First-principles data

## interstitial hydrogen in the subsurface region of TiN(100), 9.8 H/nm² adlayer (7 per cell), weakest-bound atom placed in its most stable position at most 2.15 Å beneath the surface, all others adsorbed
r²SCAN+rVV10 on rescaled rev-vdW-DF2 geometries results
remark: the same calculation in rev-vdW-DF2 missed its lab check on pure metals; metastable, as a structure with two adatoms bonded lies lower; reference state: metastable, as a structure with two adatoms bonded lies lower
energy relative to H on the surface: 0.99 eV

## subsurface H interstitial in Ru(10-10), 10.1 H/nm² adlayer (7 per cell), weakest-bound atom placed in its most stable position 2.15 to 4.3 Å beneath the surface, all others adsorbed
r²SCAN+rVV10 on rescaled rev-vdW-DF2 geometries results
remark: the same calculation in rev-vdW-DF2 missed its lab check on pure metals
energy relative to H on the surface: 0.82 eV